DFT results

According to PBE0, Tl2In2IClBr2 [P4mm] has a theoretical energy band gap of 2.82 eV.
According to DFT-PBE, tetragonal Fe2Co3Ag3 [P4mm, #99] (-0.75% uniaxial strain along [001]) has a theoretical energy band gap of 0.00 eV.
At the GW (G₀W₀@PBE) level, BaSrHf2O6 [P4/mmm] (+2% uniaxial strain along [010]) shows a theoretical energy band gap of 4.98 eV.
At the SCAN level, trigonal Sb2GaP3 [P3m1, #156] (on the lattice of In2GaP3) shows a theoretical energy band gap of 0.00 eV.
At the DFT-PBEsol level, rhombohedral Co5Pd [R32, #155] (-2% uniaxial strain along [1-100]) shows a theoretical energy band gap of 0.00 eV.
According to optB86b-vdW, orthorhombic Ti2N2O [Cmc21, #36] has a theoretical energy band gap of 2.12 eV.
According to HSE06@PBE, Mg2HfSnO6 [I4/m] has a theoretical energy band gap of 3.72 eV.
At the DFT-PBEsol level, monoclinic BeHg2Zn [P21, #4] (-0.5% uniaxial strain along [001]) shows a theoretical energy band gap of 0.00 eV.